Relaxed structures from a DFT study of Co substituting for Ru at the coincidence interface of RuAl(110) with Si-terminated 3C-SiC(111)

They can include metastable forms and reference structures, such as a clean host or a free molecule. Learned potentials proposed many of the starting structures, and made any amorphous part.

A slab (Al78C80CoRu77Si80, net moment 19.6 μB), relaxed in r2SCAN with the first 66 atoms held:
316
Lattice="-8.9482 8.4365 0 -5.9655 -12.6547 0 0 0 33.66" pbc="T T F"
Si -3.815 -3.89 14.043
Si -0.074 -0.059 14.044
Si -10.504 2.497 14.022
Si -5.266 -9.76 14.102
Si -7.515 -7.658 14.121
Si -4.512 -6.818 14.068
Si -9.772 -5.571 14.098
Si -6.78 -4.674 14.054
Si -11.979 -3.455 14.092
Si -9.026 -2.583 14.074
Si -6.049 -1.75 14.074
Si -3.044 -0.958 14.117
Si -11.249 -0.465 14.066
Si -8.294 0.38 14.081
Si -5.274 1.254 14.079
Si -2.323 2.077 14.072
Si -7.533 3.328 14.097
Si -4.564 4.195 14.066
Si -9.776 5.386 14.07
Si -6.815 6.277 14.053
C -4.012 -8.504 14.644
C -8.513 -4.281 14.636
C -10.742 -2.168 14.622
C -6.299 4.602 14.642
C -7.003 -9.369 14.675
C -9.242 -7.257 14.709
C -3.278 -5.556 14.661
C -11.516 -5.171 14.701
C -5.529 -3.414 14.696
C -2.553 -2.675 14.686
C -7.768 -1.312 14.749
C -4.812 -0.457 14.726
C -10.011 0.809 14.672
C -7.011 1.589 14.706
C -4.04 2.533 14.726
C -9.258 3.713 14.658
C -8.579 6.693 14.696
C -6.235 -6.356 14.803
C -13.73 -3.068 14.751
C -1.851 0.372 14.762
Ru -6.372 -0.106 16.366
Ru -6.388 -4.475 16.504
Ru -9.369 -4.341 16.546
Ru -3.488 -0.151 16.487
Ru -0.463 -0.214 16.475
Ru -9.481 -8.559 16.567
Ru -6.478 -8.618 16.611
Ru -12.351 -4.352 16.628
Ru -3.326 -4.41 16.563
Ru -9.439 -0.077 16.608
Al -11.008 1.851 16.601
Al -7.975 -6.51 16.725
Al -10.937 -6.439 16.668
Al -4.968 -2.362 16.663
Al -13.923 -2.303 16.742
Al -2.024 -2.256 16.685
Al -10.909 -2.214 16.676
Al -7.884 -2.237 16.699
Ru -12.575 -0.149 16.739
Al -7.847 1.945 16.654
Al -4.851 2.02 16.721
Ru -6.439 4.141 16.685
Al -7.944 6.161 16.658
Al -7.885 -10.7 16.758
Al -4.991 -6.472 16.762
Ru -9.382 3.953 16.754
Co -7.075 -9.312 5.009
Si -5.363 -9.689 6.458
Si -7.556 -7.664 6.505
Si -4.586 -6.777 6.505
Si -9.772 -5.518 6.521
Si -6.809 -4.668 6.52
Si -3.834 -3.818 6.512
Si -9.024 -2.559 6.517
Si -6.064 -1.708 6.516
Si -3.089 -0.862 6.518
Si -11.303 -0.417 6.511
Si -0.13 -0.03 6.505
Si -8.304 0.4 6.513
Si -5.319 1.248 6.522
Si -2.323 2.126 6.501
Si -10.547 2.509 6.508
Si -7.563 3.35 6.514
Si -4.577 4.192 6.514
Si -9.807 5.458 6.513
Si -6.839 6.285 6.517
Si -12.045 -3.394 6.85
C -4.08 -8.47 7.123
C -9.29 -7.205 7.127
C -6.322 -6.367 7.114
C -3.333 -5.515 7.115
C -11.531 -5.098 7.101
C -8.546 -4.248 7.14
C -5.566 -3.403 7.128
C -13.778 -2.973 7.086
C -2.587 -2.558 7.128
C -10.78 -2.134 7.096
C -7.799 -1.292 7.134
C -4.821 -0.448 7.133
C -1.846 0.406 7.12
C -10.039 0.814 7.125
C -7.057 1.658 7.127
C -4.07 2.503 7.13
C -9.297 3.766 7.122
C -6.313 4.611 7.132
C -8.558 6.722 7.132
C -7.05 -9.314 7.263
Si -4.077 -8.469 9.023
Si -9.282 -7.212 9.032
Si -6.309 -6.373 9.024
Si -3.327 -5.522 9.016
Si -8.536 -4.256 9.043
Si -5.557 -3.41 9.028
Si -13.778 -2.979 9.049
Si -2.583 -2.566 9.027
Si -7.788 -1.298 9.033
Si -4.814 -0.452 9.033
Si -1.839 0.393 9.026
Si -10.037 0.814 9.024
Si -7.05 1.655 9.028
Si -4.062 2.501 9.034
Si -9.293 3.758 9.023
Si -6.312 4.601 9.03
Si -8.556 6.709 9.035
Si -7.05 -9.31 9.077
Si -11.528 -5.103 9.063
Si -10.775 -2.138 9.061
C -11.025 -6.791 9.647
C -5.06 -5.108 9.636
C -13.27 -4.679 9.647
C -2.079 -4.261 9.638
C -12.514 -1.73 9.648
C -9.525 -0.883 9.64
C -11.772 1.223 9.638
C -8.784 2.066 9.643
C -5.8 2.913 9.649
C -8.045 5.016 9.65
C -6.551 -11.014 9.67
C -8.786 -8.895 9.683
C -5.796 -8.054 9.679
C -8.041 -5.949 9.659
C -10.275 -3.838 9.662
C -7.289 -2.992 9.655
C -4.313 -2.146 9.654
C -1.339 -1.304 9.655
C -6.545 -0.036 9.658
C -3.565 0.804 9.662
Si -5.05 -5.114 11.531
Si -13.264 -4.684 11.55
Si -2.076 -4.268 11.532
Si -9.525 -0.885 11.546
Si -11.764 1.212 11.534
Si -8.777 2.058 11.541
Si -5.797 2.917 11.546
Si -8.045 5.003 11.549
Si -6.543 -11.009 11.561
Si -8.783 -8.889 11.572
Si -5.787 -8.062 11.571
Si -11.028 -6.794 11.553
Si -8.032 -5.958 11.56
Si -10.271 -3.843 11.574
Si -7.284 -2.996 11.551
Si -4.31 -2.155 11.551
Si -12.504 -1.735 11.559
Si -1.335 -1.319 11.556
Si -6.543 -0.033 11.559
Si -3.56 0.802 11.562
C -3.811 -3.85 12.147
C -11.252 -0.473 12.147
C -10.515 2.472 12.137
C -5.283 -9.77 12.182
C -7.514 -7.634 12.203
C -4.545 -6.796 12.171
C -9.773 -5.544 12.184
C -6.777 -4.696 12.161
C -12.014 -3.436 12.175
C -9.008 -2.576 12.168
C -6.039 -1.73 12.178
C -3.068 -0.897 12.202
C -0.091 -0.049 12.168
C -8.276 0.367 12.169
C -5.286 1.23 12.18
C -2.312 2.06 12.181
C -7.528 3.308 12.172
C -4.553 4.178 12.162
C -9.776 5.424 12.162
C -6.808 6.278 12.156
Ru -6.447 -10.723 18.744
Al -7.959 -8.584 18.705
Ru -12.399 -6.479 18.74
Ru -3.458 -6.511 18.738
Ru -9.442 -6.444 18.728
Al -13.894 -4.378 18.744
Al -7.915 -4.359 18.677
Al -4.935 -4.38 18.676
Ru -9.409 -2.262 18.697
Ru -6.423 -2.257 18.671
Ru -12.409 -2.236 18.724
Ru -3.475 -2.238 18.696
Al -10.871 -0.157 18.746
Al -4.965 -0.155 18.696
Al -1.942 -0.174 18.728
Al -7.912 -0.148 18.703
Ru -3.438 1.926 18.742
Ru -9.437 1.999 18.667
Ru -6.419 1.954 18.694
Ru -9.421 6.146 18.677
Al -5.02 -8.596 18.826
Ru -6.463 -6.478 18.765
Al -10.941 -4.347 18.761
Al -10.987 4.076 18.791
Al -7.885 4.071 18.832
Al -4.901 4.068 18.75
Ru -9.412 -8.588 20.843
Al -7.949 -6.469 20.848
Ru -9.417 -4.358 20.836
Ru -6.438 -4.362 20.809
Ru -3.487 -4.37 20.838
Al -13.896 -2.262 20.849
Al -10.908 -2.255 20.832
Al -7.922 -2.253 20.815
Al -4.96 -2.253 20.82
Al -1.971 -2.268 20.815
Ru -3.459 -0.161 20.831
Ru -0.47 -0.168 20.837
Ru -9.41 -0.14 20.823
Ru -6.441 -0.145 20.817
Al -10.908 1.961 20.831
Al -7.933 1.965 20.817
Al -4.949 1.954 20.842
Al -7.922 6.165 20.841
Al -7.929 -10.716 20.857
Ru -6.474 -8.596 20.866
Al -10.921 -6.474 20.855
Al -4.95 -6.489 20.851
Ru -12.411 -4.371 20.854
Ru -12.399 -0.152 20.859
Ru -9.431 4.066 20.851
Ru -6.417 4.062 20.86
Al -4.953 -8.591 22.948
Al -7.924 -4.367 22.936
Al -4.962 -4.373 22.942
Ru -9.419 -2.258 22.947
Ru -6.441 -2.258 22.948
Ru -3.465 -2.264 22.94
Al -10.904 -0.151 22.942
Al -4.952 -0.151 22.934
Al -1.971 -0.154 22.94
Al -7.93 -0.148 22.935
Al -10.924 4.062 22.941
Ru -9.432 6.171 22.939
Ru -6.436 -10.704 22.959
Al -7.939 -8.593 22.968
Ru -12.406 -6.478 22.991
Ru -9.421 -6.476 22.953
Ru -6.443 -6.48 22.953
Ru -3.457 -6.481 22.958
Al -13.894 -4.379 22.961
Al -10.913 -4.372 22.955
Ru -12.401 -2.26 22.956
Ru -9.42 1.959 22.95
Ru -6.443 1.954 22.951
Ru -3.463 1.955 22.953
Al -7.924 4.071 22.953
Al -4.948 4.072 22.965
Ru -9.424 -8.583 25.047
Ru -6.44 -8.589 25.048
Al -7.927 -6.476 25.048
Ru -9.415 -4.369 25.037
Ru -6.437 -4.367 25.038
Ru -3.463 -4.372 25.034
Al -1.976 -2.264 25.036
Ru -12.409 -0.153 25.034
Ru -9.421 -0.153 25.041
Ru -6.437 -0.15 25.031
Ru -3.461 -0.154 25.037
Ru -0.482 -0.159 25.036
Ru -9.429 4.067 25.036
Al -7.956 6.175 25.049
Al -7.934 -10.697 25.055
Al -10.895 -6.476 25.058
Al -4.956 -6.48 25.061
Ru -12.403 -4.375 25.102
Al -13.909 -2.259 25.062
Al -10.9 -2.256 25.063
Al -7.926 -2.258 25.059
Al -4.947 -2.261 25.055
Al -10.917 1.954 25.059
Al -7.94 1.953 25.061
Al -4.94 1.955 25.057
Ru -6.444 4.076 25.104
Al -7.93 -8.598 27.129
Al -4.952 -8.591 27.127
Ru -9.389 -6.469 27.131
Al -4.948 -4.371 27.12
Al -13.962 -4.335 27.111
Al -10.844 -4.312 27.114
Al -7.917 -4.334 27.123
Ru -12.415 -2.284 27.145
Ru -3.446 -2.263 27.146
Al -10.936 -0.167 27.127
Al -7.907 -0.142 27.127
Al -4.946 -0.15 27.122
Al -1.973 -0.138 27.12
Ru -6.432 1.975 27.144
Al -10.93 4.029 27.116
Al -8.004 4.009 27.113
Al -4.891 4.034 27.117
Ru -9.464 6.168 27.122
Ru -6.454 -10.684 27.161
Ru -6.452 -6.475 27.155
Ru -3.474 -6.491 27.152
Ru -6.421 -2.252 27.154
Ru -9.399 -2.229 27.16
Ru -9.444 1.924 27.155
Ru -3.447 1.947 27.16
